Computed values

Calculations on a surface Hf atom (bonded to 6 O, and to Cl of the adsorbate; 1.6 Å below the adsorbate-free surface's top heavy atom; one of 2 alike) beside the adsorbed product of the step O-H* + SiCl4 → O-SiCl3* + HCl on hydroxylated m-HfO₂(1̄11) with terminal and bridging OH coverages of 2.3 and 2.3 nm⁻² (adsorbate coverage of 0.76 per nm²) with HSE06 ΔSCF on r2SCAN+rVV10 geometries (remark: its lab check passed, but had no case like this; the product may have lower forms; less sure for a transition metal in a compound) yield a Hf 4f7/2 binding energy shift relative to the substrate peak of 0.27 eV.
With r2SCAN ΔSCF on r2SCAN+rVV10 geometries, we obtain for a Hf atom (in C8H20HfN2; bonded to 2 N, and to 2 O of the surface) of the adsorbed product of the step O-H* + O-Hf(NEt2)3* → (O)2Hf(NEt2)2* + HNEt2 (earlier: Hf(NEt2)4 binds at O-H and loses NEt2 as HNEt2) on amorphous SiO2 with 4.1 OH per nm² (coverage 0.69 per nm²) (remark: not checked against measurements; one small patch, and a learned potential made the glass; the surface is metastable, as it has a lower form; the product may have lower forms; less sure for a transition metal in a compound) a core-level Hf 4f7/2 binding-energy shift (relative to Hf bonded to 4 N in gaseous Hf(NEt2)4) of 0.97 eV, an initial-state part of the Hf 4f7/2 shift (relative to Hf bonded to 4 N in gaseous Hf(NEt2)4) of 1.14 eV and a final-state (screening) part of the Hf 4f7/2 shift (relative to Hf bonded to 4 N in gaseous Hf(NEt2)4) of -0.17 eV.